compound & space group & method & mean interband ε2 from 800 to 2500 nm \\
\hline
Sc$_3$SiC$_3$ & Cmcm & DFT-r2SCAN & 11 \\
MoRuZn & I4mm & DFT-r2SCAN & 31 \\
LiLaSb$_2$ & P4/nmm & r2SCAN+rVV10 & 9.9 \\
YAgCuTe$_3$ & P2$_1$/m & r2SCAN+rVV10 & 10 \\
LaMgAuZn & F$\bar{4}$3m & DFT-r2SCAN & 40 \\
Ti$_2$AlSb$_3$ & P$\bar{4}$m2 & DFT-r2SCAN & 19 \\
HfGaSn & Cmcm & DFT-r2SCAN & 23 \\
ScAuGa & Pnma & DFT-r2SCAN & 26 \\